{"compound": "Mg2Zr2Zn", "space_group": "I4/mmm, no. 139", "method": "r²SCAN", "product of resistivity and electron mean free path along the least favourable axis [×10⁻¹⁶ Ω m²]": 80.4}
{"compound": "Rh4ZnAl3", "space_group": "Pmmm, no. 47", "method": "r²SCAN", "product of resistivity and electron mean free path along the least favourable axis [×10⁻¹⁶ Ω m²]": 24.8}
{"compound": "Ca2MgZn3Ge4", "space_group": "P-4m2, no. 115", "method": "r²SCAN", "product of resistivity and electron mean free path along the least favourable axis [×10⁻¹⁶ Ω m²]": 150}
{"compound": "Ti4CrC5", "space_group": "R-3m", "method": "r²SCAN", "product of resistivity and electron mean free path along the least favourable axis [×10⁻¹⁶ Ω m²]": 34.1}